Computed values

Formula	Symmetry	Functional	Result	experimental value
Nb3Fe3B	Fd-3m	r²SCAN	shear modulus 92 GPa; Young's modulus 236 GPa	-
Ag2Zn3SiAs4	I-42m	r2SCAN+rVV10	calculated band gap 0.00 eV	-
Pt2Ga3Si	Pn-3m	r²SCAN	magnetic moment 0.00 μB/atom	-
LiLa2Rh4As3	P-4m2	r²SCAN	magnetic moment 0.00 μB/atom	-
ZnAlSiP3	Cm	LAK	magnetic moment 0.00 μB/atom	-
Ni2PtO4	Imma	r2SCAN+U	magnetic moment 0.00 μB/atom	-
HgSn8	P-43m	a learned potential, on a structure that the potential relaxed and DFT didn't	volume by a learned potential, on a structure that it relaxed and DFT didn't 33.14 Å³ per atom; formation energy by a learned potential, on a structure that it relaxed and DFT didn't 0.126 eV per atom; energy above rivals by a learned potential, on a structure that it relaxed and DFT didn't 126 meV per atom	-
Fe5Te2I8	Cm	r2SCAN+U+rVV10	volume 33.2 Å³/atom	-
ZnSnO	P3m1	r2SCAN+rVV10	volume 16.7 Å³/atom	-
Pb3Yb2SnTe6	P3m1	r2SCAN+rVV10	magnetic moment 0.00 μB/atom	-
SrNi6PtAl6O18	R-3	HSE06	calculated band gap 3.56 eV	-
copper(I) iodide (CuI)	P42/m	r²SCAN	density 5.20 g/cm³; energy above competing phases 7 meV/atom; cohesive energy 2.78 eV/atom	CuI (F-43m): cohesive energy = 2.66 eV per atom (heats of formation); CuI (marshite, F-43m): density = 5.63 g/cm³